Computed values

[DFT-r2SCAN] VIr2Pd (space group Ama2, no. 40): bulk modulus B = 298 GPa
[DFT-r2SCAN] Ca5Pd2 (space group C2/c, no. 15): bulk modulus B = 32 GPa
[r²SCAN+rVV10] LiAuI4 (space group P21/c, no. 14): bulk modulus B = 17 GPa
[r²SCAN+rVV10] Ba2PtSe (space group R-3m, no. 166): bulk modulus B = 41 GPa
[DFT-r2SCAN] Sr2InGe (space group Amm2): bulk modulus B = 36 GPa
[DFT-r2SCAN] WO3 (space group Pm-3m): bulk modulus B = 256 GPa; vs expt.: WO3 (P21/c): bulk modulus 27 GPa
[DFT-r2SCAN] Ca6RhAg2 (space group P-62m, no. 189): bulk modulus B = 35 GPa
[DFT-r2SCAN] La2SiP4 (space group P21/m, no. 11): bulk modulus B = 61 GPa
[DFT-r2SCAN] SrAu(SeO3)2 (space group C2/c, no. 15): bulk modulus B = 47 GPa
[DFT-r2SCAN] Na2Sn(BO3)2 (space group R-3): bulk modulus B = 94 GPa
[r²SCAN+rVV10] C10H10N8 (space group P21/c, no. 14): bulk modulus B = 17 GPa
[r²SCAN+rVV10] C14H12F2MgO6 (space group P21/c): bulk modulus B = 18 GPa
[DFT-r2SCAN] LaBiV2O8 (space group I-4m2, no. 119): bulk modulus B = 118 GPa
[DFT-r2SCAN] CaAg3Al2 (space group Cmmm, no. 65): bulk modulus B = 80 GPa
[DFT-r2SCAN] BaLaB12 (space group P4/mmm): bulk modulus B = 166 GPa
[r²SCAN+rVV10] ammonium heptafluoroprotactinate(V) (space group P21/c, no. 14): bulk modulus B = 40 GPa